DFT results

Compound  Symmetry  Theory  Density of states at the Fermi level [per eV per atom]
ordered LaGe0.5Si0.5  Pmc21, no. 26  r²SCAN  0.72
CrTi4Se8  C2/m, no. 12  r²SCAN  0.37
Ba2Pd6BP  R-3m, no. 166  r²SCAN  0.40
Hf2PdSb  P21/m  r²SCAN  0.55